crystal	space group	functional	result
BeNi3Si4	R-3m	r2SCAN meta-GGA	net spin moment 0.00 μB per atom
AlB2O6Sc	R-3	r2SCAN meta-GGA	E_form -3.12 eV/atom
Sc2WO6	P42/mnm	r2SCAN+U	bulk modulus K 202 GPa
TlBaAsO4	Pnma	r2SCAN meta-GGA	E_form -2.01 eV/atom